{"formula": "ordered BeSn₀.₅Si₀.₅P₂(100) slab", "sg": "I4̄, tetragonal", "case": "7.8 Å film", "xc": "LDA", "electron work function [eV]": 4.95}
{"formula": "TiAu₂Zn₂(110) slab", "sg": "Cmcm, orthorhombic", "case": "8.2 Å film", "xc": "HSE06", "electron work function [eV]": 4.16}